Computed values

hexagonal MoS2 (molybdenum disulfide) (space group #194), 2H phase, sheared along [2-1-10] on (0001), remaining stresses zero | r2SCAN+rVV10 | distance between the Mo-S neighbours that the load stretches most (at 0% shear strain): 2.404 Å | distance between the Mo-S neighbours that the load stretches most (at 1.4% shear strain): 2.404 Å | distance between the Mo-S neighbours that the load stretches most (at 3.5% shear strain): 2.405 Å | distance between the Mo-S neighbours that the load stretches most (at 5.2% shear strain): 2.405 Å | distance between the Mo-S neighbours that the load stretches most (at 6.1% shear strain): 2.405 Å | distance between the Mo-S neighbours that the load stretches most (at 7% shear strain): 2.405 Å